First-principles data

With hybrid DFT (HSE06), we obtain for Cd3BeSe4 (I-42m) a computed minimum direct band gap of 2.02 eV, a computed fundamental gap including spin–orbit effects of 1.88 eV, a density of 5.42 g/cm³ and an E$_{hull}$ (compound itself excluded from the hull) of 29 meV per atom.
Calculations on Fe$_{5}$Al$_{4}$Si (P4/mmm) with DFT (r2SCAN) yield a magnetic moment per atom of 0.27 Bohr magnetons per atom.
Calculations on CaMg$_{2}$Ga$_{4}$ (C2/c) with DFT (r2SCAN) yield a minimum swap energy ΔE$_{swap}$ over pairs of unlike atoms of 0.53 eV.
Measurements on BaSiO3 (P212121) find a density of 4.4 g/cm³. With DFT (r2SCAN), we obtain for 9R perovskite BaSiO$_{3}$ a density of 5.98 g/cm³, an E$_{hull}$ (compound itself excluded from the hull) of 256 meV per atom and an E$_{coh}$ of 6.03 eV atom⁻¹.
Calculations on Pt$_{15}$AgB$_{16}$ (Cm) with DFT (r2SCAN) yield a formation energy per atom of -0.15 eV atom⁻¹.
Calculations on Ra$_{4}$HfO$_{6}$ (R$\bar{3}$c) with DFT (r2SCAN) yield a magnetic moment per atom of 0.00 Bohr magnetons per atom.
With DFT (r2SCAN), we obtain for interstitial He in TaV3C (Pnma) a binding energy E$_{b}$ of one inserted He atom of -3.69 eV, a relaxation volume of one He interstitial of 4.7 Å3 and a net cell magnetic moment change ΔM for one added He atom of 0.00 μ_B.
With DFT (r2SCAN), we obtain for InSe$_{3}$ (P1) an incompressibility of 13 GPa.